Relaxed structures from a DFT study of Ni on Ga's site at the P core of the Lomer edge dislocation in GaP (F-43m)

They can include metastable forms and reference structures, such as a clean host or a free molecule. Learned potentials proposed many of the starting structures, and made any amorphous part.

The defect in the dipole's cell (Ga279NiP280, charge -3), relaxed in r2SCAN:
560
Lattice="19.1433 -19.3605 -1.9294 19.1434 19.3605 1.9258 0 0 15.4207" pbc="T T T"
P 29.349 -4.554 -0.172
Ga 19.169 -17.298 -0.005
P 17.372 -15.857 -0.001
P 21.188 -15.916 -0.003
Ga 19.667 -11.766 -0.002
Ga 23.506 -11.797 -0.004
Ga 15.911 -11.675 -0.003
Ga 12.146 -11.518 -0.003
P 25.499 -10.452 -0.006
P 21.602 -10.383 -0.004
P 10.208 -10.26 -0.001
P 14.077 -10.266 -0.003
P 17.823 -10.337 -0.003
Ga 8.293 -6.417 0
Ga 12.122 -6.417 -0.003
Ga 15.878 -6.31 -0.004
Ga 19.61 -6.215 -0.005
Ga 23.489 -6.189 -0.007
Ga 27.475 -6.064 -0.003
Ga 31.225 -6.063 -0.004
P 10.207 -5.164 -0.001
P 6.458 -5.026 0.002
P 13.958 -5.026 -0.005
P 17.663 -4.841 -0.004
P 21.483 -4.825 -0.006
P 25.386 -4.769 -0.015
P 33.316 -4.768 -0.015
Ga 8.996 -1.191 -0.001
Ga 11.418 -1.191 -0.002
Ga 5.323 -0.789 0
Ga 15.092 -0.788 -0.003
Ga 1.463 -0.71 -0.002
Ga 18.952 -0.71 -0.005
Ga 22.851 -0.66 -0.014
Ga 35.852 -0.66 -0.015
Ga 29.351 -3.321 1.848
P 18.783 -18.645 1.923
Ga 17.589 -14.506 1.926
Ga 21.401 -14.55 1.924
P 23.41 -13.2 1.922
P 19.548 -13.133 1.926
P 15.834 -12.998 1.925
Ga 10.208 -8.97 1.926
Ga 14.07 -8.973 1.925
Ga 17.831 -8.996 1.924
Ga 21.616 -8.99 1.923
Ga 25.506 -9.017 1.924
Ga 29.351 -9.027 1.929
P 8.273 -7.708 1.927
P 12.142 -7.708 1.925
P 15.949 -7.628 1.924
P 19.697 -7.589 1.923
P 23.543 -7.609 1.92
P 27.425 -7.567 1.914
Ga 10.207 -3.884 1.926
Ga 6.574 -3.716 1.93
Ga 13.841 -3.715 1.923
Ga 17.474 -3.481 1.923
Ga 21.305 -3.447 1.92
Ga 25.257 -3.376 1.907
Ga 33.446 -3.376 1.907
P 8.451 -2.431 1.927
P 11.964 -2.431 1.926
P 4.916 -2.129 1.927
P 15.499 -2.129 1.924
P 19.29 -2.064 1.923
P 23.157 -2.03 1.918
P 35.545 -2.03 1.916
P 27.174 -1.944 1.906
P 31.528 -1.944 1.905
Ga 7.861 1.834 1.926
Ga 12.554 1.834 1.926
Ga 3.887 2.016 1.926
Ga 16.529 2.016 1.925
Ga 20.391 2.062 1.923
Ga 24.165 2.112 1.907
Ga 34.537 2.112 1.905
Ga 27.699 2.542 1.903
Ga 31.003 2.542 1.903
P 10.208 2.985 1.926
P 5.993 3.331 1.925
P 14.423 3.331 1.926
P 18.371 3.445 1.926
P 22.187 3.503 1.928
P 25.76 3.76 1.924
P 32.942 3.76 1.922
P 29.351 4.096 1.919
Ga 8.276 7.426 1.926
Ga 12.14 7.426 1.926
Ga 16.052 7.563 1.926
Ga 19.892 7.595 1.927
Ga 23.648 7.685 1.925
Ga 27.413 7.843 1.924
P 10.208 8.886 1.924
P 14.06 8.909 1.923
P 17.957 8.977 1.926
P 21.736 9.023 1.926
P 25.482 9.094 1.926
Ga 19.949 13.145 1.925
Ga 23.681 13.05 1.927
Ga 16.069 13.171 1.923
P 18.075 14.536 1.923
P 21.895 14.519 1.926
P 25.493 -10.463 3.849
Ga 23.471 -6.206 3.849
Ga 27.396 -6.146 3.85
Ga 31.306 -6.147 3.85
P 25.369 -4.776 3.847
P 33.333 -4.776 3.847
P 29.351 -4.686 3.85
Ga 22.849 -0.675 3.846
Ga 35.854 -0.675 3.844
Ga 26.798 -0.609 3.829
Ga 31.904 -0.609 3.828
P 24.664 0.788 3.846
P 34.039 0.789 3.844
P 28.231 1.281 3.848
P 30.472 1.282 3.848
Ga 25.662 5.079 3.849
Ga 33.041 5.079 3.847
Ga 29.351 5.343 3.845
P 12.133 11.794 3.843
P 16.016 11.751 3.85
Ga 18.254 15.914 3.849
Ga 19.164 -17.303 3.852
P 17.363 -15.866 3.852
P 21.183 -15.918 3.851
Ga 19.666 -11.766 3.852
Ga 23.5 -11.804 3.851
Ga 15.91 -11.675 3.852
Ga 12.145 -11.519 3.853
P 21.6 -10.384 3.85
P 10.208 -10.26 3.854
P 14.075 -10.266 3.852
P 17.822 -10.337 3.852
Ga 8.294 -6.417 3.855
Ga 12.122 -6.417 3.853
Ga 15.877 -6.31 3.851
Ga 19.605 -6.218 3.851
P 10.207 -5.164 3.854
P 6.458 -5.026 3.857
P 13.957 -5.026 3.851
P 17.662 -4.841 3.851
P 21.479 -4.826 3.85
Ga 8.996 -1.19 3.854
Ga 11.419 -1.19 3.854
Ga 5.32 -0.789 3.855
Ga 15.095 -0.789 3.852
Ga 1.459 -0.713 3.853
Ga 18.956 -0.713 3.851
P 7.426 0.514 3.854
P 12.989 0.514 3.853
P 3.517 0.667 3.854
P 16.898 0.667 3.852
P 20.776 0.715 3.851
Ga 10.208 4.455 3.854
Ga 6.156 4.717 3.853
Ga 14.26 4.717 3.854
Ga 18.158 4.811 3.853
Ga 21.97 4.854 3.854
P 8.249 5.969 3.852
P 12.166 5.968 3.852
P 16.149 6.16 3.853
P 20.011 6.227 3.855
P 23.724 6.362 3.853
P 27.422 6.561 3.852
P 31.281 6.562 3.85
Ga 14.052 10.344 3.853
Ga 17.943 10.37 3.853
Ga 21.728 10.365 3.853
Ga 25.488 10.387 3.854
P 23.61 11.733 3.854
P 19.862 11.771 3.853
Ga 22.085 15.879 3.853
P 20.268 17.297 3.851
P 18.783 -18.645 5.782
Ga 21.399 -14.552 5.78
Ga 17.589 -14.506 5.779
P 23.407 -13.203 5.779
P 19.548 -13.134 5.778
P 15.834 -12.998 5.78
Ga 10.208 -8.97 5.782
Ga 14.07 -8.973 5.78
Ga 17.83 -8.997 5.78
Ga 21.611 -8.994 5.779
Ga 25.493 -9.033 5.779
P 8.273 -7.708 5.782
P 12.142 -7.708 5.78
P 15.948 -7.628 5.779
P 19.695 -7.59 5.779
P 23.539 -7.613 5.78
P 27.416 -7.582 5.78
Ga 10.207 -3.883 5.782
Ga 6.574 -3.716 5.785
Ga 13.842 -3.715 5.778
Ga 17.474 -3.482 5.779
Ga 21.302 -3.452 5.78
Ga 25.244 -3.386 5.78
Ga 33.458 -3.386 5.779
Ga 29.351 -3.27 5.779
P 8.451 -2.431 5.782
P 11.964 -2.431 5.781
P 4.915 -2.129 5.783
P 15.5 -2.129 5.78
P 19.291 -2.064 5.78
P 23.156 -2.033 5.78
P 35.546 -2.033 5.779
P 27.162 -1.937 5.78
P 31.54 -1.937 5.779
Ga 7.859 1.833 5.781
Ga 12.557 1.833 5.781
Ga 3.883 2.014 5.782
Ga 16.533 2.014 5.78
Ga 20.395 2.058 5.78
Ga 24.18 2.105 5.781
Ga 34.523 2.106 5.778
Ga 27.703 2.554 5.78
Ga 31 2.554 5.779
P 10.208 2.983 5.781
P 5.99 3.329 5.78
P 14.426 3.329 5.781
P 18.376 3.442 5.78
P 22.196 3.494 5.781
P 25.762 3.763 5.78
P 32.941 3.764 5.779
P 29.351 4.107 5.78
Ga 8.272 7.415 5.782
Ga 12.144 7.415 5.782
Ga 16.058 7.556 5.781
Ga 19.894 7.594 5.781
Ga 23.65 7.685 5.781
Ga 27.415 7.841 5.78
P 10.208 8.871 5.781
P 14.065 8.898 5.779
P 17.959 8.976 5.781
P 21.738 9.023 5.781
P 25.484 9.094 5.781
Ga 19.953 13.142 5.781
Ga 23.682 13.05 5.782
Ga 16.088 13.154 5.779
P 18.08 14.534 5.779
P 21.896 14.519 5.782
Ga 19.168 -17.299 7.711
P 17.371 -15.857 7.705
P 21.187 -15.916 7.708
Ga 19.665 -11.767 7.707
Ga 23.501 -11.804 7.707
Ga 15.91 -11.675 7.708
Ga 12.146 -11.518 7.709
P 25.494 -10.463 7.709
P 21.6 -10.385 7.707
P 10.208 -10.26 7.709
P 14.077 -10.266 7.707
P 17.822 -10.337 7.707
Ga 8.294 -6.417 7.71
Ga 12.122 -6.417 7.708
Ga 15.877 -6.311 7.707
Ga 19.605 -6.219 7.708
Ga 23.471 -6.206 7.71
Ga 27.397 -6.147 7.709
Ga 31.306 -6.147 7.709
P 10.207 -5.164 7.709
P 6.458 -5.026 7.712
P 13.957 -5.026 7.706
P 17.662 -4.841 7.707
P 21.479 -4.826 7.71
P 25.369 -4.776 7.712
P 33.333 -4.776 7.712
P 29.351 -4.686 7.708
Ga 8.996 -1.19 7.71
Ga 11.419 -1.19 7.709
Ga 5.32 -0.789 7.711
Ga 15.095 -0.789 7.708
Ga 1.459 -0.713 7.712
Ga 18.956 -0.713 7.71
Ga 22.849 -0.675 7.715
Ga 35.854 -0.675 7.713
Ga 26.798 -0.609 7.731
Ga 31.904 -0.609 7.73
P 7.426 0.514 7.71
P 12.989 0.514 7.709
P 3.517 0.667 7.71
P 16.898 0.668 7.709
P 20.776 0.716 7.71
P 24.664 0.788 7.716
P 34.039 0.789 7.713
P 28.231 1.281 7.711
P 30.472 1.282 7.711
Ga 10.208 4.452 7.709
Ga 6.154 4.714 7.708
Ga 14.262 4.714 7.709
Ga 18.16 4.809 7.708
Ga 21.971 4.854 7.707
Ga 25.662 5.078 7.712
Ga 33.041 5.079 7.71
Ga 29.352 5.343 7.714
P 8.248 5.964 7.709
P 12.168 5.964 7.709
P 16.151 6.157 7.709
P 20.012 6.226 7.707
P 23.725 6.362 7.708
P 27.422 6.561 7.709
P 31.281 6.562 7.707
Ga 10.208 10.318 7.709
Ga 14.066 10.328 7.709
Ga 17.948 10.366 7.709
Ga 21.729 10.364 7.709
Ga 25.489 10.387 7.709
P 16.02 11.747 7.709
P 23.61 11.733 7.709
P 12.143 11.778 7.709
P 19.863 11.77 7.709
Ga 18.257 15.909 7.709
Ga 22.084 15.878 7.71
P 20.267 17.296 7.708
P 18.789 -18.641 9.637
Ga 17.592 -14.503 9.635
Ga 21.403 -14.548 9.636
P 23.411 -13.199 9.636
P 19.551 -13.132 9.635
P 15.835 -12.998 9.635
Ga 10.208 -8.97 9.637
Ga 14.071 -8.973 9.635
Ga 17.832 -8.996 9.635
Ga 21.615 -8.99 9.635
Ga 25.506 -9.017 9.635
Ga 29.351 -9.028 9.63
P 8.272 -7.708 9.638
P 12.143 -7.708 9.635
P 15.949 -7.628 9.634
P 19.697 -7.59 9.636
P 23.543 -7.61 9.639
P 27.425 -7.567 9.645
Ga 10.207 -3.883 9.637
Ga 6.574 -3.716 9.64
Ga 13.841 -3.715 9.633
Ga 17.474 -3.481 9.635
Ga 21.305 -3.447 9.64
P 8.451 -2.431 9.637
P 11.964 -2.431 9.636
P 4.916 -2.129 9.639
P 15.499 -2.129 9.636
P 19.29 -2.064 9.637
P 23.157 -2.03 9.643
P 35.545 -2.03 9.642
Ga 7.861 1.833 9.637
Ga 12.555 1.833 9.637
Ga 3.886 2.015 9.638
Ga 16.53 2.015 9.637
Ga 20.391 2.062 9.639
P 10.208 2.983 9.637
P 5.992 3.33 9.637
P 14.423 3.33 9.638
P 18.372 3.444 9.637
P 22.188 3.503 9.634
P 25.761 3.76 9.637
P 32.943 3.761 9.635
P 29.352 4.096 9.64
Ga 8.272 7.415 9.636
Ga 12.144 7.415 9.636
Ga 16.058 7.556 9.637
Ga 19.894 7.593 9.636
Ga 23.649 7.685 9.637
Ga 27.413 7.842 9.637
P 10.208 8.871 9.637
P 14.065 8.898 9.639
P 17.959 8.975 9.637
P 21.737 9.023 9.636
P 25.482 9.094 9.636
Ga 23.682 13.05 9.638
Ga 19.953 13.142 9.638
Ga 16.089 13.154 9.639
P 18.08 14.534 9.638
P 21.896 14.519 9.638
Ga 25.257 -3.376 9.652
Ga 33.446 -3.377 9.652
Ga 29.351 -3.321 9.71
P 27.174 -1.944 9.654
P 31.528 -1.944 9.653
Ga 24.166 2.112 9.654
Ga 34.537 2.112 9.651
Ga 27.7 2.542 9.656
Ga 31.004 2.542 9.655
Ga 19.172 -17.297 11.563
P 17.376 -15.854 11.563
P 21.191 -15.915 11.563
Ga 19.668 -11.765 11.563
Ga 23.507 -11.797 11.563
Ga 15.911 -11.675 11.563
Ga 12.146 -11.518 11.563
P 25.499 -10.452 11.566
P 21.602 -10.383 11.563
P 10.208 -10.26 11.564
P 14.077 -10.266 11.563
P 17.823 -10.337 11.563
Ga 8.293 -6.417 11.565
Ga 12.122 -6.417 11.563
Ga 15.878 -6.31 11.562
Ga 19.61 -6.215 11.563
Ga 23.489 -6.189 11.566
Ga 27.475 -6.065 11.563
Ga 31.226 -6.064 11.562
P 10.207 -5.164 11.564
P 6.457 -5.026 11.567
P 13.958 -5.026 11.561
P 17.663 -4.841 11.563
P 21.483 -4.825 11.566
P 25.386 -4.769 11.574
P 33.316 -4.769 11.574
Ga 8.996 -1.191 11.565
Ga 11.418 -1.191 11.564
Ga 5.323 -0.789 11.566
Ga 15.092 -0.788 11.563
Ga 1.463 -0.71 11.568
Ga 18.952 -0.71 11.565
Ga 22.851 -0.66 11.574
Ga 35.851 -0.66 11.573
P 7.428 0.514 11.565
P 12.987 0.514 11.565
P 3.522 0.669 11.566
P 16.893 0.669 11.564
P 20.769 0.72 11.564
P 24.661 0.8 11.57
P 34.041 0.801 11.568
P 28.233 1.255 11.57
P 30.472 1.256 11.569
Ga 10.208 4.455 11.565
Ga 6.157 4.718 11.565
Ga 14.259 4.717 11.565
Ga 18.156 4.812 11.565
Ga 21.966 4.857 11.564
Ga 25.661 5.077 11.566
Ga 33.042 5.078 11.565
Ga 29.351 5.344 11.566
P 8.25 5.969 11.566
P 12.166 5.969 11.566
P 16.147 6.161 11.567
P 20.008 6.229 11.564
P 23.724 6.362 11.564
P 27.421 6.562 11.563
P 31.282 6.562 11.562
Ga 14.053 10.344 11.565
Ga 17.943 10.369 11.565
Ga 21.727 10.364 11.564
Ga 25.488 10.387 11.564
P 23.609 11.733 11.565
P 12.134 11.793 11.575
P 16.016 11.75 11.568
P 19.862 11.771 11.566
Ga 18.254 15.914 11.569
Ga 22.085 15.879 11.566
P 20.268 17.297 11.566
P 29.35 -4.555 11.729
Ga 26.821 -0.674 11.659
Ga 31.882 -0.673 11.657
P 18.79 -18.641 13.49
Ga 17.593 -14.503 13.491
Ga 21.404 -14.547 13.49
P 23.412 -13.198 13.49
P 19.551 -13.131 13.491
P 15.836 -12.998 13.491
Ga 10.208 -8.97 13.492
Ga 14.071 -8.973 13.49
Ga 17.833 -8.996 13.49
Ga 21.619 -8.987 13.49
Ga 25.518 -9 13.49
Ga 29.351 -9.005 13.49
P 8.272 -7.708 13.493
P 12.143 -7.708 13.491
P 15.95 -7.628 13.489
P 19.698 -7.589 13.49
P 23.545 -7.606 13.49
P 27.429 -7.542 13.49
Ga 10.207 -3.884 13.492
Ga 6.574 -3.716 13.495
Ga 13.841 -3.716 13.488
Ga 17.474 -3.48 13.49
Ga 21.314 -3.437 13.49
Ga 25.332 -3.323 13.49
Ga 33.369 -3.322 13.49
Ni 29.349 -3.199 13.488
P 8.451 -2.432 13.492
P 11.963 -2.432 13.492
P 4.916 -2.129 13.494
P 15.498 -2.128 13.49
P 19.29 -2.063 13.491
P 27.352 -2.065 13.49
P 31.349 -2.063 13.488
P 23.167 -2.027 13.49
P 35.535 -2.027 13.49
Ga 7.862 1.835 13.492
Ga 12.553 1.835 13.492
Ga 3.889 2.017 13.493
Ga 16.526 2.017 13.492
Ga 20.387 2.064 13.491
Ga 24.157 2.115 13.491
Ga 34.545 2.116 13.489
Ga 27.701 2.542 13.49
Ga 31.002 2.543 13.49
P 10.208 2.985 13.493
P 5.995 3.332 13.492
P 14.421 3.332 13.493
P 18.368 3.446 13.492
P 22.182 3.507 13.492
P 25.759 3.759 13.491
P 32.943 3.759 13.489
P 29.351 4.099 13.49
Ga 8.276 7.426 13.492
Ga 12.14 7.426 13.492
Ga 16.052 7.563 13.493
Ga 19.891 7.595 13.492
Ga 23.647 7.685 13.491
Ga 27.413 7.842 13.491
P 10.208 8.886 13.494
P 14.06 8.909 13.495
P 17.957 8.977 13.493
P 21.736 9.023 13.492
P 25.482 9.094 13.492
Ga 19.949 13.145 13.493
Ga 23.68 13.05 13.493
Ga 16.069 13.171 13.495
P 18.075 14.536 13.495
P 21.895 14.519 13.493
Ga 26.82 -0.674 15.322
Ga 31.881 -0.673 15.321
P 7.428 0.514 15.42
P 12.987 0.514 15.419
P 3.522 0.669 15.42
P 16.893 0.669 15.418
P 20.769 0.719 15.418
P 24.661 0.8 15.412
P 34.041 0.8 15.41
P 28.231 1.256 15.41
P 30.471 1.256 15.41
Ga 10.208 4.458 15.42
Ga 6.158 4.72 15.419
Ga 14.257 4.719 15.42
Ga 18.155 4.813 15.419
Ga 21.966 4.857 15.419
Ga 25.661 5.078 15.415
Ga 33.042 5.078 15.414
Ga 29.351 5.344 15.414
P 8.25 5.972 15.42
P 12.165 5.972 15.42
P 16.146 6.162 15.42
P 20.008 6.229 15.42
P 23.723 6.362 15.419
P 27.421 6.562 15.418
P 31.282 6.562 15.417
Ga 14.041 10.361 15.419
Ga 17.94 10.373 15.42
Ga 21.726 10.365 15.419
Ga 25.488 10.387 15.419
P 23.609 11.733 15.42
P 12.129 11.818 15.419
P 16.014 11.754 15.42
P 19.861 11.771 15.42
Ga 18.244 15.923 15.419
Ga 22.084 15.88 15.42
P 20.268 17.298 15.419
